DFT results

formula, space group, system, method, E(ε) − E(0) [meV per atom], mean biaxial stress (tension positive) [GPa]
ordered Al1.75In0.25NP, #8, +3% biaxial strain in the (010) plane, DFT (LDA), 21.32, 7.390